Calculated properties

With PBE, we obtain for the (110) surface of zinc-blende ZnS (F-43m) (3.9 Å film) a surface energy σ of 0.31 J/m^2.

With PET-MAD-S 1.6 (machine-learned potential), we obtain for the (100) surface of tetragonal YTeF (P4/nmm, no. 129) (t$_{film}$ = 8.1 Å) a surface energy σ of 0.42 J/m^2.

Calculations on the (010) surface of orthorhombic VWGe$_{2}$Si$_{2}$ (Cmmm, no. 65) (t$_{film}$ = 16.1 Å) with WC (remark: doubtful: it includes the strain energy of another functional's geometry) yield a surface energy σ of 1.95 J/m^2.

With PET-OMat-S+D3(BJ) (machine-learned potential), we obtain for the (10-10) surface of wurtzite GaAs (P63mc) (13.8 Å film) a surface energy σ of 0.72 J/m^2. When GaAs (zinc-blende, F-43m) is measured, the surface energy is 0.86 J/m² ((110) face).

Calculations on the (001) surface of tetragonal ScInN$_{2}$ (scandium indium nitride) (I4$_{1}$/amd, no. 141) (t$_{film}$ = 9.1 Å) with PBEsol yield a surface energy σ of 1.11 J/m^2.

With rev-vdW-DF2, we obtain for the (010) surface of monoclinic Ga$_{3}$AlN$_{3}$P (Cm, no. 8) (t$_{film}$ = 5.0 Å) (remark: doubtful: it includes the strain energy of another functional's geometry) a surface energy σ of 1.21 J/m^2.

With MACE-MPA-0 (machine-learned potential), we obtain for the (11-20) surface of rhombohedral PtAuIn$_{4}$ intermetallic (R-3m, no. 166) (t$_{film}$ = 7.0 Å) a surface energy σ of 0.63 J/m^2.

With r2SCAN, we obtain for the (100) surface of orthorhombic HfO$_{2}$ (hafnium oxide) (Pca2$_{1}$, no. 29) (t$_{film}$ = 10.5 Å) (remark: doubtful: it includes the strain energy of another functional's geometry) a surface energy σ of 1.57 J/m^2.